Task: estimate the r²SCAN with HSE06 band edges result for Sr5Si3 on Si(001) (remark: this method failed its lab check).
Answer: electron injection barrier 0.19 eV and hole injection barrier 0.93 eV

Q: What does r²SCAN with HSE06 band edges give for Ni2In3 on Ge(111) (remark: this method failed its lab check)?
A: The electron injection barrier is 0.71 eV and the hole injection barrier is -0.05 eV.

Q: What does r²SCAN with HSE06 band edges give for a VAu2/AlGaN2 (0001) stack (remark: this method failed its lab check)?
A: The electron injection barrier is 1.72 eV and the hole injection barrier is 2.46 eV.

Task: estimate the r²SCAN+rVV10 with HSE06 band edges result for ScAs (100) on Mg2NF (001) (remark: this method failed a lab check: a barrier's change between two metals on one substrate).
Answer: electron injection barrier 2.08 eV and hole injection barrier 1.59 eV

Task: estimate the r²SCAN with hybrid band edges result for Hf0.7Al0.3O1.85 deposited on 4H-SiC (remark: a learned potential made the glass; this method failed a lab check: barrier for electrons).
Answer: conduction band lineup (Hf0.7Al0.3O1.85 measured from 4H-SiC) 1.073 eV

Task: estimate the r²SCAN+rVV10 with HSE06 band edges result for Co2Si (100) on Sr3P4 (010) (remark: this method failed a lab check: a barrier's change between two metals on one substrate).
Answer: electron injection barrier 0.55 eV and hole injection barrier 0.95 eV

Task: estimate the r²SCAN+rVV10 with HSE06 band edges result for YPt3 (110) on Sc2O3 (110) (remark: this method failed a lab check: a barrier's change between two metals on one substrate).
Answer: electron injection barrier 2.36 eV and hole injection barrier 3.33 eV

Task: estimate the r²SCAN with HSE06 band edges result for MoP on AlN(0001) (remark: this method failed its lab check).
Answer: electron injection barrier 2.14 eV and hole injection barrier 3.47 eV

Q: What does r²SCAN+rVV10 with HSE06 band edges give for Pmmn CuTe(001) on Fm-3m LiH(100) (remark: this method failed a lab check: a barrier's change between two metals on one substrate)?
A: The electron injection barrier is 3.30 eV and the hole injection barrier is 0.66 eV.

Q: What does r²SCAN with hybrid band edges give for La0.6Zr0.4O1.46N0.16 deposited on GaN (remark: a learned potential made the glass; this method failed a lab check: barrier for electrons)?
A: The conduction band lineup (La0.6Zr0.4O1.46N0.16 measured from GaN) is 1.576 eV.

Task: estimate the r²SCAN with hybrid band edges result for amorphous Tm0.9Ga0.1O1.5 on GaN (remark: a learned potential made the glass; this method failed a lab check: barrier for electrons; 4f levels left out).
Answer: conduction band lineup (Tm0.9Ga0.1O1.5 measured from GaN) 1.216 eV

Q: What does r²SCAN with HSE06 band edges give for a ZrGe2/β-Ga2O3 (100) stack (remark: this method failed its lab check)?
A: The electron injection barrier is 0.27 eV and the hole injection barrier is 3.91 eV.

Q: What does r²SCAN with HSE06 band edges give for a MgPd/GaSb (110) stack (remark: this method failed its lab check)?
A: The electron injection barrier is 0.27 eV and the hole injection barrier is 0.26 eV.

Task: estimate the r²SCAN+rVV10 with HSE06 band edges result for the SrMoO4 (001)–In (101) interface.
Answer: electron injection barrier 0.77 eV

Task: estimate the r²SCAN with HSE06 band edges result for PtGe on GaN(0001) (remark: this method failed its lab check).
Answer: electron injection barrier 1.35 eV and hole injection barrier 1.80 eV

Q: What does r²SCAN with HSE06 band edges give for a Sr5Si3/InGaP2 (001) stack (remark: this method failed its lab check)?
A: The electron injection barrier is 0.87 eV and the hole injection barrier is 0.86 eV.

Task: estimate the r²SCAN+rVV10 with HSE06 band edges result for Ir (111) on Sr2PdO3 (001) (remark: this method failed a lab check: a barrier's change between two metals on one substrate).
Answer: electron injection barrier 1.12 eV and hole injection barrier 0.91 eV

Q: What does r²SCAN with HSE06 band edges give for an Au3Cu/InGaAs2 (110) stack (remark: this method failed its lab check)?
A: The electron injection barrier is 0.17 eV and the hole injection barrier is 0.35 eV.

Task: estimate the r²SCAN with HSE06 band edges result for MgIr2 on 6H-SiC(000-1) (remark: this method failed its lab check).
Answer: electron injection barrier 0.81 eV and hole injection barrier 2.10 eV

Q: What does r²SCAN with hybrid band edges give for amorphous SiZrO4 on GaN (remark: a learned potential made the glass; this method failed a lab check: barrier for electrons)?
A: The conduction band lineup (SiZrO4 measured from GaN) is 2.352 eV.

Task: estimate the r²SCAN with HSE06 band edges result for an ErSi/CdTe (001) stack (remark: this method failed a lab check: a barrier's change between two contacts on one III–V crystal; this method failed a lab check: a barrier's change between two nitrides or other such compounds on Si or Ge; 4f levels left out).
Answer: electron injection barrier 0.17 eV and hole injection barrier 1.07 eV

Task: estimate the r²SCAN+rVV10 with HSE06 band edges result for ZrSi2 (010) on In2S3 (001) (remark: this method failed a lab check: a barrier's change between two metals on one substrate).
Answer: electron injection barrier -0.31 eV and hole injection barrier 2.24 eV

Task: estimate the r²SCAN+rVV10 with HSE06 band edges result for Fe (110) on Ca2ZnN2 (001) (remark: this method failed a lab check: a barrier's change between two metals on one substrate).
Answer: electron injection barrier 1.25 eV and hole injection barrier 0.35 eV

Task: estimate the r²SCAN+rVV10 with HSE06 band edges result for CuS2 (100) on Ba2ZnO3 (001) (remark: this method failed a lab check: a barrier's change between two metals on one substrate).
Answer: electron injection barrier 1.78 eV and hole injection barrier 2.69 eV